Computed values

- an O vacancy with added 2 H near the interface of amorphous HfO2 on amorphous In2O3, 0.6 Å into the amorphous In2O3 from interface 1: HISS (remark: one site in one model; one charge is only metastable; the passivant doesn't stay bonded at the defect; includes a wider rearrangement of the stack; the same calculation in HSE06 missed its lab check) ε(+4/+3) − E_VBM, a-In2O3 5.87 eV